Calculated properties

* Rb2PdCl3I (Amm2): LAK calculated band gap 1.2 eV
* Ca3HfTi2Ir3Ga3 (Imm2): r²SCAN+SOC calculated band gap 0.8 eV